monoclinic ScPd3Ge [P21/m, #11] by r2SCAN meta-GGA -> average volume per atom 16 Å³ per atom